DFT results

Q: What does HSE06 give for CaPbSb2Br4 (P3m1)?
A: The calculated band gap is 1.41 eV.

Q: What does r2SCAN+rVV10 give for NbO2(ClO2) (P21)?
A: The net magnetic moment is 0.00 μB per atom.

Q: What does PBEsol give for Ca2YNbO6 (R3)?
A: The formation energy is -3.18 eV per atom.

Task: estimate the r2SCAN+D4 result for WMo2Te6 (P-6m2).
Answer: mean electron effective mass 0.89 electron masses